First-principles data

formula	space group	theory	result
C10H10F3NO7	P-1	r2SCAN with spin–orbit coupling	r2SCAN-calculated gap including spin-orbit effects 5.03 eV
Tl<sub>2</sub>H<sub>2</sub>Te	#166	r2SCAN shifted to the HSE06 gap with spin–orbit coupling	n(0) 3.45; ε<sub>∞</sub> 11.9; n at 589 nm 3.74; birefringence Δn at long wavelengths 0.027; birefringence at 589 nm 0.362; threshold energy for direct absorption of 1 per micrometer 1.19 eV